HSE06 gives Li3RuO4 (P2/c) a calculated E_gap of 2.82 eV.